Calculated properties

compound	system	functional	remark	q for E_VBM ≤ EF ≤ E_CBM in a-InGaZnO4 [e]
Sn on Ga's site near the interface of amorphous Al2O3 on amorphous InGaZnO4	2.5 Å into the amorphous InGaZnO4 from interface 2, at a site bonded to 4 O	HISS	one site in one model; shallow levels aren't counted	1
an O vacancy with added H near the interface of amorphous HfO2 on amorphous InGaZnO4	0.8 Å into the amorphous InGaZnO4 from interface 1	HSE	one site in one model; shallow levels aren't counted; the passivant doesn't stay bonded at the defect; includes a wider rearrangement of the stack	3
Sn in place of Ga near the interface of amorphous SiO2 atop amorphous InGaZnO4 in model 2	6.3 Å into the amorphous InGaZnO4 from interface 1, at a site bonded to 4 O	HISS	one site in one model; shallow levels aren't counted	1